Calculated properties

Calculations on In3GaSe3S (space group R3m, rhombohedral) (at 1 GPa) with HSE06+D3(BJ) yield a calculated direct band gap of 1.266 eV.

Calculations on BaSrMg2SeS3 (space group Pmm2, orthorhombic) with DFT-LDA yield an average volume per atom of 23.8 Å^3/atom.

Calculations on CsYCdCl6 (space group P312, trigonal) with DFT (PBEsol) yield a stiffness matrix element C33 of 14.25 GPa, a stiffness matrix element C44 of 5.75 GPa, a Poisson's ratio from the Hill-averaged bulk and shear moduli of 0.338, a polycrystalline P-wave velocity of 2.713 km/s, a transverse acoustic velocity vT in polycrystalline form of 1.343 km/s and a Debye temperature (elastic) of 138.2 K.

With DFT (r2SCAN), we obtain for SrCuO6I (space group P312) an average volume per atom of 13.6 Å^3/atom.